Calculated properties

[DFT-r2SCAN] Br6KNaTe (No. 149), under uniaxial strain of +1% in the [11-20] direction: lattice constant c = 6.997 Å, density = 3.367 g/cm³, mean distance to the nearest neighbour = 2.817 Å, shortest distance from Br to its first shell of neighbours = 2.728 Å, longest distance from Br to its first shell of neighbours = 3.313 Å, mean transverse strain = -0.414 %
[DFT-r2SCAN] Bi3CsRb2SSe3Te2 (No. 8): energy of formation = -0.8 eV per atom